Simulation summary

compound  symmetry  system  theory  remark  result
(010) NbW2 surface  Cmmm  slab thickness = 13.5 Å  r2SCAN meta-GGA  -  average nearest-neighbor distance ⟨dNN⟩ 2.724 Å; geometric slab thickness excluding atomic radii 11.30 Å; minimum nearest-neighbour distance 2.657 Å
(101) anatase titanium dioxide surface  -  slab thickness = 3.5 Å  HSE06 hybrid DFT  -  average nearest-neighbor distance ⟨dNN⟩ 1.819 Å; geometric slab thickness excluding atomic radii 2.397 Å; minimum nearest-neighbour distance 1.746 Å
In2ZrI6  R-3  sheet, 3-layer  r2SCAN+rVV10  -  average nearest-neighbor distance ⟨dNN⟩ 2.980 Å; thickness between the outermost atoms 16.16 Å; average interlayer distance d 6.420 Å
(11-20) Ag3Cu2Al2 surface  R3m  slab thickness = 7.0 Å  r2SCAN meta-GGA  -  average nearest-neighbor distance ⟨dNN⟩ 2.587 Å; geometric slab thickness excluding atomic radii 5.728 Å; minimum nearest-neighbour distance 2.407 Å
Au4CuGa  Cmmm  (100) surface, 8.3 Å film  r2SCAN meta-GGA  -  average nearest-neighbor distance ⟨dNN⟩ 2.597 Å; geometric slab thickness excluding atomic radii 6.660 Å; minimum nearest-neighbour distance 2.584 Å
(110) BaScAuTe3 surface  P2_1/m  slab thickness = 11.5 Å  HSE06 hybrid DFT  -  average nearest-neighbor distance ⟨dNN⟩ 2.894 Å; geometric slab thickness excluding atomic radii 10.93 Å; minimum nearest-neighbour distance 2.700 Å
(110) RhPtNi2 surface  P4mm  slab thickness = 3.8 Å  DFT (PBEsol)  -  average nearest-neighbor distance ⟨dNN⟩ 2.395 Å; geometric slab thickness excluding atomic radii 1.901 Å; minimum nearest-neighbour distance 2.319 Å
(110) CdSnBi2 surface  I-42d  slab thickness = 7.1 Å  r2SCAN meta-GGA  -  average nearest-neighbor distance ⟨dNN⟩ 2.892 Å; geometric slab thickness excluding atomic radii 5.544 Å; minimum nearest-neighbour distance 2.852 Å
Sr3Al2Ge2  Immm  (010) surface, 9.6 Å film  r2SCAN meta-GGA  -  average nearest-neighbor distance ⟨dNN⟩ 2.830 Å; geometric slab thickness excluding atomic radii 7.699 Å; minimum nearest-neighbour distance 2.503 Å
(100) Rh4InSn6 surface  I-42m  slab thickness = 10.3 Å  r2SCAN meta-GGA  -  average nearest-neighbor distance ⟨dNN⟩ 2.632 Å; geometric slab thickness excluding atomic radii 9.032 Å; minimum nearest-neighbour distance 2.533 Å
PdS (palladium sulfide)  P4_2/mmc  (101) surface, slab thickness = 12.1 Å  r2SCAN meta-GGA  -  average nearest-neighbor distance ⟨dNN⟩ 2.295 Å; geometric slab thickness excluding atomic radii 10.44 Å; minimum nearest-neighbour distance 2.242 Å
(11-20) Fe2Ni5 surface  R-3m  slab thickness = 6.1 Å  DFT (PBEsol)  -  average nearest-neighbor distance ⟨dNN⟩ 2.379 Å; geometric slab thickness excluding atomic radii 4.924 Å; minimum nearest-neighbour distance 2.348 Å
(111) Fe2Rh6B surface  Fm-3m  slab thickness = 17.9 Å  DFT (PBEsol)  -  average nearest-neighbor distance ⟨dNN⟩ 2.153 Å; geometric slab thickness excluding atomic radii 15.60 Å; minimum nearest-neighbour distance 1.983 Å
(010) ordered Mg0.5Hg0.5S surface  Pna2_1  slab thickness = 4.1 Å  HSE06 hybrid DFT  -  average nearest-neighbor distance ⟨dNN⟩ 2.397 Å; geometric slab thickness excluding atomic radii 2.440 Å; minimum nearest-neighbour distance 2.372 Å
Ni2AgSi  -  (110) film, about 8 Å thick (on the ordered crystal's own axes), with Au for the outermost Ag  DFT (PBEsol)  -  average nearest-neighbor distance ⟨dNN⟩ 2.397 Å; thickness between the outermost atoms 5.968 Å; nearest-neighbor distance between a substituted site and the rest of the film 2.727 Å
Ti4Mo3  -  (10-11) film, ~11 Å thick ({433} of the parent cubic lattice), outermost Ti replaced by Nb  DFT (PBEsol)  -  average nearest-neighbor distance ⟨dNN⟩ 2.633 Å; thickness between the outermost atoms 10.42 Å; nearest-neighbor distance between a substituted site and the rest of the film 2.599 Å
(100) CrFe3Ir4 surface  I4/mmm  slab thickness = 7.5 Å  DFT (PBEsol)  doubtful  average nearest-neighbor distance ⟨dNN⟩ 2.511 Å; geometric slab thickness excluding atomic radii 5.521 Å; minimum nearest-neighbour distance 2.487 Å
(010) AuSn3Sb surface  P2_1/c  slab thickness = 8.9 Å  r2SCAN meta-GGA  -  average nearest-neighbor distance ⟨dNN⟩ 2.797 Å; geometric slab thickness excluding atomic radii 7.907 Å; minimum nearest-neighbour distance 2.713 Å
ordered WSe0.5Te1.5  Cm  sheet, 2-layer  r2SCAN+rVV10  -  average nearest-neighbor distance ⟨dNN⟩ 2.628 Å; thickness between the outermost atoms 10.71 Å; average interlayer distance d 7.033 Å
(11-20) SrLaTeSe surface  R3m  slab thickness = 4.4 Å  r2SCAN meta-GGA  -  average nearest-neighbor distance ⟨dNN⟩ 2.951 Å; geometric slab thickness excluding atomic radii 2.904 Å; minimum nearest-neighbour distance 2.865 Å
(100) MoCo3Ni4 surface  I4/mmm  slab thickness = 5.2 Å  r2SCAN meta-GGA  -  average nearest-neighbor distance ⟨dNN⟩ 2.444 Å; geometric slab thickness excluding atomic radii 3.678 Å; minimum nearest-neighbour distance 2.411 Å
(101) TaW4Mo5 surface  P4/mmm  slab thickness = 12.4 Å  r2SCAN meta-GGA  -  average nearest-neighbor distance ⟨dNN⟩ 2.650 Å; geometric slab thickness excluding atomic radii 11.50 Å; minimum nearest-neighbour distance 2.558 Å
(110) InSnI3 surface  C2/m  slab thickness = 8.6 Å  HSE06 hybrid DFT  -  average nearest-neighbor distance ⟨dNN⟩ 2.973 Å; geometric slab thickness excluding atomic radii 7.401 Å; minimum nearest-neighbour distance 2.891 Å
(11-20) Sr2CuSi surface  R3m  slab thickness = 10.4 Å  r2SCAN meta-GGA  -  average nearest-neighbor distance ⟨dNN⟩ 2.714 Å; geometric slab thickness excluding atomic radii 8.658 Å; minimum nearest-neighbour distance 2.302 Å
YRhGe  Pnma  (110) surface, 3.6 Å film  r2SCAN meta-GGA  -  average nearest-neighbor distance ⟨dNN⟩ 2.525 Å; geometric slab thickness excluding atomic radii 3.073 Å; minimum nearest-neighbour distance 2.376 Å
Mg5Rh6Bi  -  (010) film, about 13 Å thick ({110} on the underlying cubic axes), with Li for the outermost Mg  DFT (PBEsol)  -  average nearest-neighbor distance ⟨dNN⟩ 2.618 Å; thickness between the outermost atoms 11.32 Å; nearest-neighbor distance between a substituted site and the rest of the film 2.593 Å
PtCu3  I4/mmm  (100) surface, 5.6 Å film  r2SCAN meta-GGA  -  average nearest-neighbor distance ⟨dNN⟩ 2.550 Å; geometric slab thickness excluding atomic radii 3.728 Å; minimum nearest-neighbour distance 2.537 Å
(11-20) Ni3AuSn6 surface  R-3m  slab thickness = 6.4 Å  r2SCAN meta-GGA  -  average nearest-neighbor distance ⟨dNN⟩ 2.594 Å; geometric slab thickness excluding atomic radii 4.679 Å; minimum nearest-neighbour distance 2.524 Å
(001) AgCuSb surface  P4/nmm  slab thickness = 12.6 Å  r2SCAN meta-GGA  -  average nearest-neighbor distance ⟨dNN⟩ 2.711 Å; geometric slab thickness excluding atomic radii 9.855 Å; minimum nearest-neighbour distance 2.680 Å
(010) MnFe4 surface  Fmmm  slab thickness = 7.8 Å  DFT (PBEsol)  doubtful  average nearest-neighbor distance ⟨dNN⟩ 2.372 Å; geometric slab thickness excluding atomic radii 5.969 Å; minimum nearest-neighbour distance 2.255 Å
(100) Ca3Mg2Al7 surface  C2/m  slab thickness = 13.8 Å  DFT (PBEsol)  -  average nearest-neighbor distance ⟨dNN⟩ 2.888 Å; geometric slab thickness excluding atomic radii 12.70 Å; minimum nearest-neighbour distance 2.758 Å
Ir3Si  -  (101) film, thickness ~11 Å, Pt replacing the outermost Ir atoms  DFT (PBEsol)  -  average nearest-neighbor distance ⟨dNN⟩ 2.430 Å; thickness between the outermost atoms 9.175 Å; nearest-neighbor distance between a substituted site and the rest of the film 2.384 Å